DFT results

rhombohedral K₃Na₃MnCl₈ in R3̄m, no. 166 by r2SCAN+U+rVV10 → effective valence band density of states (300 K) 7.2e+20 per cm³, ΔE to next VB (same spin) 0.00 eV, energy distance to the opposite-spin VBM 1.04 eV
hexagonal Nd₃NiAlS₇ in P6₃, no. 173 by hybrid DFT (HSE06) (remark: 4f levels left out) → calculated min. direct gap 3.02 eV